DFT results

formula; system; method; remark; C_Q(¹⁷O) [MHz]; ηQ
a-InGaZnO4 obtained at a quenching rate of 270 K ps⁻¹; "O atom (bonded to 2 In and 2 Zn; 2.85 Å from the defect) at an O vacancy (charge +2; the missing O was bonded to 1 In, 1 Ga and 2 Zn; nearest metals In at 2.2 Å, Ga at 2.4 Å, Zn at 2.4 Å, Zn at 2.5 Å and In at 3.6 Å)"; DFT (r2SCAN); "such values missed their lab check; a learned potential made the glass"; -2.00; 0.52